Simulation summary

triclinic In4Sn3O12(001) on top of monoclinic As2Te3(001) by r2SCAN+rVV10 → work of separation 0.65 J/m², shortest distance across 1.79 Å, interface dipole 0.46 eV
cubic Ni3Ge(100) on top of cubic Ir(100) by r2SCAN+rVV10 → work of separation 5.57 J/m², shortest distance across 2.37 Å, contact potential -0.53 eV
rhombohedral MoS2(0001) on top of rhombohedral GeSb2Te4(0001) by r2SCAN+rVV10 → work of separation 0.28 J/m², shortest distance across 3.55 Å, interface dipole 0.19 eV
Ag(001) on Mo5Si3(101) (W5Si3 structure) by r2SCAN+rVV10 → work of separation 2.41 J/m², work of adhesion (at most twice the metal's surface energy) 2.41 J/m², contact angle 30 degrees, spacing 2.00 Å
rhombohedral B(01-12) on top of cubic CaO(100) by r2SCAN+rVV10 → work of separation 1.83 J/m², shortest distance across 1.51 Å, interface dipole 3.51 eV
cubic LiTl(111) on top of hexagonal K3Bi(10-10) by r2SCAN+rVV10 (remark: this method failed a lab check: work of separation) → work of separation 0.63 J/m²
hexagonal NbAu2(10-10) on top of orthorhombic Y3TaO7(110) by r2SCAN+rVV10 (remark: this method failed a lab check: work of separation) → work of separation 2.57 J/m²
orthorhombic Ti3B4(001) on top of orthorhombic P(010) by r2SCAN+rVV10 (remark: this method failed a lab check: work of separation) → work of separation 2.86 J/m²
orthorhombic GeS(001) on top of trigonal Mg3Nb6O11(11-20) by r2SCAN+rVV10 → work of separation 1.50 J/m², shortest distance across 1.91 Å, interface dipole 0.55 eV
Mo(110) on LaScO3(100) (orthorhombic perovskite structure) by r2SCAN+rVV10 (remark: this method failed a lab check: a work of adhesion's change between two substrates) → work of separation 1.98 J/m², work of adhesion (at most twice the metal's surface energy) 1.98 J/m², contact angle 114 degrees
cubic ThTe(100) on top of tetragonal ZnGa2Se4(100) by r2SCAN+rVV10 (remark: this method failed a lab check: work of separation) → work of separation 2.77 J/m²
Fd-3m LaPt2(111) on R-3m KLaTe2(0001) by r2SCAN+rVV10 (remark: this method failed a lab check: work of separation) → work of separation 0.93 J/m²
P63/mcm Ti5Si3(10-11) on P63/mmc Zr3Al3C5(0001) by r2SCAN+rVV10 → work of separation 3.03 J/m², shortest distance across 2.08 Å, contact potential 0.65 eV
orthorhombic Ta3N5(110) on top of monoclinic InGa3N4(010) [wurtzite (11-20)] by r2SCAN+rVV10 → work of separation 1.80 J/m², shortest distance across 1.95 Å, interface dipole -0.10 eV
orthorhombic YCuS2(001) on top of orthorhombic GeSe(100) by r2SCAN+rVV10 → work of separation 0.40 J/m², shortest distance across 2.42 Å, interface dipole 0.22 eV
rhombohedral YOF(0001) on top of trigonal ZrSe2(0001) by r2SCAN+rVV10 → work of separation 0.34 J/m², shortest distance across 3.28 Å, interface dipole 0.33 eV